Calculated properties

formula & case & theory & remark & result \\
\hline
β-phase Si₃N₄ (0001) facet with areal densities [Cl] = 6.0 nm⁻² and [NH] = 6.0 nm⁻² & reaction Cl* + Hf(NMe2)4 → NMe2* + HfCl(NMe2)3 (Hf(NMe2)4 = tetrakis(dimethylamido)hafnium), 1.50 nm² cell & r2SCAN+rVV10 & not checked against measurements & adsorbed-product state energy with respect to the isolated reactants -1.44 eV; reaction energy from the separated reactants to the separated products -0.88 eV; reaction energy for desorption of the gaseous product 0.56 eV \\
bare W(110) & reaction HfCp(NMe2)3 → C11H22HfN3* + H* (by C-H scission; HfCp(NMe2)3 = (cyclopentadienyl)tris(dimethylamido)hafnium) at a full inhibitor layer of (dimethylamino)dimethyl(octyl)silane (bound by SiMe2(nOct)(NMe2) → SiC11H26N* + CH3*; 1.3 per nm²), less one molecule per cell,, 1.48 nm² cell, gas at 10 Pa & transition-state theory on r2SCAN+rVV10 & not checked against measurements; assumes that the H is carried off; the inhibitors move aside, over an unknown barrier; with estimated vibrations & common logarithm of the net per-site reaction rate in s⁻¹ at 150 °C, competition from other reactions ignored 3.4; common logarithm of the net per-site reaction rate in s⁻¹ at 250 °C, competition from other reactions ignored 4.0; common logarithm of the net per-site reaction rate in s⁻¹ at 350 °C, competition from other reactions ignored 3.9 \\